Task: estimate the PBEsol on r2SCAN+rVV10 geometries result for a free-standing HfO2 slab (parent phase: polar orthorhombic Pca21, orientation: (001), cation layers: 6) (1 Zr_Hf per 1×2 surface cell (52 Å²) in cation layer 1 from the P+ surface, 2 × (OH⁻ on P+, H⁺ on P−) adsorbed per cell, polar axis ∥ [001]) (remark: not checked against measurements).
Answer: solution energy (taking up monoclinic ZrO2 and giving off monoclinic HfO2) -0.094 eV per Zr